[HSE06-D3(BJ) on r2SCAN+rVV10 geometries] AlS monolayer with the GaSe structure on polar monolayer Ga2S3 with the α-In2Se3 structure, AlS in the GaSe structure on the sixfold side of the polar layer, whose dipole points away from it, 1×1 on 1×1 cells, polar layer strained to fit (remark: not checked against measurements): step in the planar-averaged electrostatic potential, upper vacuum minus lower = -1.672 V